DFT results

Formula & Space group & Case & Method & Remark & Workfunction [eV] & expt. \\
\hline
FeRhNi2 & I4/mmm & (100) surface, 3.6 Å film & HSE06 hybrid DFT & - & 4.54 & - \\
CrIr & No. 123 & (1 1 0)-oriented surface, film thickness 16.8 Å & r2SCAN meta-GGA & doubtful: the run may have ended in a false, metastable or unconverged electronic or spin state & 4.90 & - \\
NiPt & No. 156 & (11-20)-oriented surface, film thickness 6.7 Å & r2SCAN meta-GGA & - & 4.79 & - \\
RbPdF₆ & No. 166 & (11-20)-oriented surface, film thickness 11.6 Å & r2SCAN+rVV10 & - & 9.10 & - \\
Fe₂CoPtNi₂ & No. 99 & (1 1 0)-oriented surface, film thickness 5.5 Å & HSE06 hybrid DFT & - & 4.48 & - \\
Mg₂Pt & No. 140 & (1 0 1)-oriented surface, film thickness 14.7 Å & DFT-LDA & - & 4.04 & - \\
MgSc₄Al₅ & No. 123 & (1 0 1)-oriented surface, film thickness 6.2 Å & GGA-PBEsol & - & 3.80 & - \\
HfPt3Pd4 & Immm & (010) surface, 8.0 Å film & HSE06 hybrid DFT & - & 4.85 & - \\
TiMoN & I41md & (110) surface, 4.4 Å film & GGA-PBEsol & - & 3.71 & - \\
Pd₃Au₃Cu₂ & No. 71 & (1 0 0)-oriented surface, film thickness 5.9 Å & HSE06 hybrid DFT & - & 4.95 & - \\
Ti₃Ir & No. 225 & (1 1 0)-oriented surface, film thickness 8.8 Å & GGA-PBEsol & - & 4.34 & - \\
Nb₈Ru & No. 139 & (1 0 1)-oriented surface, film thickness 12.3 Å & WC & - & 3.23 & - \\
HfN & No. 194 & (11-20)-oriented surface, film thickness 7.9 Å & HSE06 hybrid DFT & - & 3.68 & HfN (Fm-3m): work function 3.7 eV \\
SrPd₂In & No. 194 & (10-10)-oriented surface, film thickness 4.0 Å & r2SCAN meta-GGA & doubtful & 2.85 & - \\
Ge₂Sb₄STe₇ & No. 6 & 2D slab, 2 monolayers & rVV10 & doubtful & 5.70 & - \\
Nb₂RuSi₂ & No. 127 & (1 0 0)-oriented surface, film thickness 9.1 Å & r2SCAN meta-GGA & - & 4.34 & - \\
Ag5Se & P-62m & (10-10) surface, 13.1 Å film & rMS-RPBEl & - & 4.75 & - \\
BaLa2Se3 & P-3m1 & (10-10) surface, 15.0 Å film & r2SCAN meta-GGA & - & 3.28 & - \\
L12 PdCu₃ & No. 221 & (3 1 1)-oriented surface, film thickness 6.6 Å & mBEEF & - & 4.67 & - \\
Ag₂Zn₂Sn & No. 127 & (1 0 0)-oriented surface, film thickness 7.8 Å & r2SCAN meta-GGA & - & 4.30 & - \\
Pd2B & Pnnm & (010) surface, 12.7 Å film & r2SCAN+SOC & - & 4.49 & - \\
Ti₃Ru & No. 71 & (0 1 0)-oriented surface, film thickness 8.9 Å & HSE06 hybrid DFT & - & 4.68 & - \\
Ca5Ag4Zn & P4/mmm & (101) surface, 14.3 Å film & GGA-PBEsol & - & 3.29 & - \\
TiNi₂ & No. 194 & (10-10)-oriented surface, film thickness 12.2 Å & HSE03 & - & 4.06 & - \\